{"formula": "Ti₄Ir₂Co", "sg": "R3̄m", "xc": "DFT-r2SCAN", "DOS near E_F (about ±0.4 eV) [states/eV per atom]": 0.691, "spin polarization near the Fermi level [%]": 26.80, "largest atomic spin magnetic moment [Bohr magnetons]": 1.471}
{"formula": "CeSnS4", "sg": "P4/mmm", "xc": "DFT (LDA)", "DOS near E_F (about ±0.4 eV) [states/eV per atom]": 0.841}
{"formula": "Co₂ZnGe", "sg": "P4/mmm", "xc": "DFT-PBEsol", "DOS near E_F (about ±0.4 eV) [states/eV per atom]": 0.608}
{"formula": "Sr₃NiAl₃Ge₂", "sg": "P31m", "case": "neutral Ge-site vacancy, simulation box of 27 atoms", "xc": "DFT-HSE06", "DOS near E_F (about ±0.4 eV) [states/eV per atom]": 0.331}